compound; space group; functional; result
sodium thallium neptunium bromide (NaTlNpBr6); P-31c; HSE06 hybrid DFT; calculated band-gap energy 2.27 eV
Mg-Ag compound Mg4Ag; I4/mmm; r2SCAN meta-GGA; "bare plasma frequency ωpl 7.12 eV; Fermi velocity vF (rms) 11.4 ×10⁵ m/s; ρ·λ 11.6 ×10⁻¹⁶ Ω m²; plasma frequency along the direction where it is lowest 7.02 eV; maximum plasma energy ħω_p 7.30 eV; resistivity × MFP along the best axis 11.3 ×10⁻¹⁶ Ω m²"
LuCmSe3; Cmcm; r2SCAN+rVV10; electron effective mass 0.57 m0
Rh7Sn; Fm-3m; r2SCAN meta-GGA; "Im ε_inter at ħω = 0.5 eV 130; Im ε_inter at ħω = 0.75 eV 63; Im ε_inter at ħω = 1 eV 56; Im ε_inter at ħω = 1.25 eV 48; Im ε_inter at ħω = 1.5 eV 42; Im ε_inter at ħω = 2 eV 23"
C12H16CoN6O2S2; P-1; r2SCAN+rVV10; "bulk/shear modulus ratio 2.32; speed of sound (longitudinal) 3.65 km/s; transverse speed of sound 1.91 km/s; Debye-averaged speed of sound 2.14 km/s; Debye temperature 292 K; κ_min 0.88 W/m·K"
Au-In compound Au6In; R-3; r2SCAN meta-GGA; "reflectance at 450 nm 52 %; reflectance at 550 nm 67 %; reflectance at 633 nm 82 %; reflectance at 650 nm 84 %"
strontium gold germanide (SrAu6Ge); R-3m; r2SCAN meta-GGA; "number of electrons in occupied 5d states per Au atom 9.7; gold 5d band centre (filled states only, Fermi level at zero) -4.34 eV; number of electrons in occupied 4s states per Ge atom 1.6; germanium 4s band centre (filled states only, Fermi level at zero) -9.10 eV; number of electrons in occupied 4p states per Ge atom 3.1; germanium 4p band centre (filled states only, Fermi level at zero) -3.98 eV"
SrNiSn3; I4mm; r2SCAN meta-GGA; "shear modulus of elasticity 28.8 GPa; E 75.4 GPa; Poisson's ratio (μ) 0.31; theoretical density 6.80 g/cm³; B 65.1 GPa; A^U 0.07"
La-Cu-Ga compound La2CuGa3; Pmm2; r2SCAN meta-GGA; "C11 76.6 GPa; C12 56.9 GPa; C13 52.9 GPa; C22 124 GPa; C23 49.6 GPa; C33 124 GPa"
Y4SiSeS2; P2/m; r2SCAN meta-GGA; "closest Y–S contact distance 2.78 Å; closest Y–Si contact distance 2.79 Å; closest Y–Se contact distance 2.88 Å"
rubidium copper selenide (Rb3Cu8Se6); C2/m; r2SCAN meta-GGA; DOS(EF) 0.32 per eV per atom
Sc-Fe-Al compound ScFe2Al10; Cmcm; r2SCAN meta-GGA; "real relative permittivity (n² − k²) at 633 nm 3.0; imaginary part of the dielectric function at 633 nm 30"
ordered Sn3AsTe1.5Se0.5; C2/m; r2SCAN+rVV10; "shear modulus of elasticity 23.9 GPa; E 62.9 GPa; Poisson's ratio (μ) 0.31; theoretical density 6.61 g/cm³; B 56.0 GPa; A^U 1.8"
Ti-Zn compound Ti5Zn; P-62m; r2SCAN meta-GGA; net magnetization 0.01 μB/atom
Cs2KMnCl6; I4/mmm; r2SCAN + spin-orbit coupling; "anisotropy constant K 0.22 MJ/m³; MCA energy 0.41 meV per magnetic atom; spin magnetization μ₀M 0.15 T"
Hf-Ag-Ga compound Hf2AgGa3; Cm; r2SCAN meta-GGA; "CIE 1976 lightness 76; CIELAB a* 1; CIELAB b* 0.00; C* 1"